Calculated properties

zircon-type HfO<sub>4</sub>Si, P-vacancy pair (P<sub>Si</sub>–V<sub>Si</sub>), charge state -3, C1 symmetry | DFT-r2SCAN (remark: the structure may be metastable in r2SCAN) | average distance between the defect P atom and 4 neighboring O atoms: 1.534 angstrom | net spin magnetic moment: 0 μ_B